Calculated properties

BAs (F-43m, no. 216), equitriaxial tensile stress state / r2SCAN / distance between the B-As neighbours that the load stretches most (at 10% mean linear strain) 2.280 Å / distance between the B-As neighbours that the load stretches most (at 12% mean linear strain) 2.321 Å / distance between the B-As neighbours that the load stretches most (at 14% mean linear strain) 2.363 Å / distance between the B-As neighbours that the load stretches most (at 16% mean linear strain) 2.404 Å / distance between the B-As neighbours that the load stretches most (at 18% mean linear strain) 2.445 Å / distance between the B-As neighbours that the load stretches most (at 20% mean linear strain) 2.487 Å